First-principles data

r²SCAN predicts that PaFeSi [#63] has an interband ε2 (3 eV) of 20 and an interband ε2 (5 eV) of 10.
r²SCAN gives TmRh3C [#221] (remark: metallic, and in good metals electrons carry most of the heat) a bulk over shear modulus of 2.52, a longitudinal sound speed of 5.40 km/s, a transverse sound speed of 2.75 km/s, a mean sound speed of 3.08 km/s, a Debye temperature of 381 K and a minimum lattice thermal conductivity of 1.0 W/(m K).
r²SCAN predicts that Sc3Au2 [#127] (remark: metallic, and in good metals electrons carry most of the heat) has a bulk over shear modulus of 3.63, a longitudinal sound speed of 4.01 km/s, a transverse sound speed of 1.80 km/s, a mean sound speed of 2.03 km/s, a Debye temperature of 220 K and a minimum lattice thermal conductivity of 0.56 W/(m K).
r²SCAN predicts that Cu5Ag2 [#139] has a mean Bader basin volume (Cu) of 11.8 Å³ and a mean Bader basin volume (Ag) of 16.5 Å³.
r²SCAN predicts that strontium metaniobate [#55] has an electrons per atom (filled shells, Nb 4d) of 2.5, a band centre from the valence band top (filled shells, Nb 4d) of -3.70 eV, an electrons per atom (filled shells, O 2p) of 4.9 and a band centre from the valence band top (filled shells, O 2p) of -2.28 eV.
r2SCAN+rVV10 gives platinum dioxide [#166] an electrons per atom (filled shells, Pt 5d) of 7.6, a band centre from the valence band top (filled shells, Pt 5d) of -3.85 eV, an electrons per atom (filled shells, O 2p) of 4.8 and a band centre from the valence band top (filled shells, O 2p) of -4.41 eV.
r²SCAN predicts that MgHfZn6 [#38] has a width of hyperbolic range of 0.00 eV and a mean interband ε2 from 800 to 2500 nm of 43.
r²SCAN gives SrRhZn [#129] a mean interband ε2 from 800 to 2500 nm of 17.
r²SCAN gives SrCuZn [#187] a plasma frequency of 5.78 eV, a rms Fermi velocity of 7.56 ×10⁵ m/s, a resistivity times mean free path of 12.3 ×10⁻¹⁶ Ω m², a lowest plasma frequency of 4.71 eV, a highest plasma frequency of 6.25 eV and a resistivity times mean free path along best axis of 10.8 ×10⁻¹⁶ Ω m².
r²SCAN gives Rh3IrPt4 [#139] a volume of 14.6 Å³ per atom.
r²SCAN gives CaSnGe [#156] a resistivity times mean free path along worst axis of 163 ×10⁻¹⁶ Ω m².
r2SCAN+rVV10 gives C5H5NCl2 [P21/m] a field gradient Vzz (N) of 2.25 ×10²¹ V/m², a field gradient's asymmetry (N) of 0.68, a quadrupole coupling size (N) of 1.11 MHz and a highest NQR line (N) of 1.02 MHz.
r²SCAN predicts that BiAuOTe [#129] has a bulk over shear modulus of 2.36, a longitudinal sound speed of 3.37 km/s, a transverse sound speed of 1.75 km/s, a mean sound speed of 1.96 km/s, a Debye temperature of 211 K and a minimum lattice thermal conductivity of 0.50 W/(m K).
r²SCAN predicts that Sc4MgRuGa2 [#166] has a resistivity times mean free path along worst axis of 21.0 ×10⁻¹⁶ Ω m².
r2SCAN+U predicts that Ba4Cu2Sc2O9 [#69] has an electrons per atom (filled shells, O 2p) of 5.2 and a band centre from the valence band top (filled shells, O 2p) of -1.75 eV.
r²SCAN predicts that Ag3IrF7 [#8] has an electron density of states mass of 7.9 m_e, an effective density of conduction states at 300 K of 5.6e+20 per cm³, a distance to the next conduction band of its spin of 1.38 eV, a distance to the conduction bottom of the other spin of 0.92 eV, a hole mass of 4.2 m_e and a hole density of states mass of 4.4 m_e.